DFT results

When MgV2O4(OH)2 (Pnma, No. 62) is calculated with r2SCAN, the rigidity modulus is 56 GPa and the Young's modulus E is 141 GPa.